DFT results

rock-salt GaN / DFT (PBEsol) / optical birefringence (extraordinary minus ordinary): 0.000
zinc-blende ZnSe (F-43m) / DFT (PBEsol) / optical birefringence (extraordinary minus ordinary): 0.000
cubic AlB3P4 (P-43m) / r2SCAN meta-GGA / optical birefringence (extraordinary minus ordinary): 0.000
cubic Ga3BP4 (P-43m) / DFT (PBEsol) / optical birefringence (extraordinary minus ordinary): 0.000
cubic Li4Mg4As3P (P-43m) / DFT (PBEsol) / optical birefringence (extraordinary minus ordinary): 0.000
cubic ZnTe (F-43m) / DFT-LDA / optical birefringence (extraordinary minus ordinary): 0.000
cubic Ga3BAs4 (P-43m) / DFT (PBE) / optical birefringence (extraordinary minus ordinary): 0.000
spinel ZnIn2O4 (Fd-3m) / DFT (PBEsol) / optical birefringence (extraordinary minus ordinary): 0.000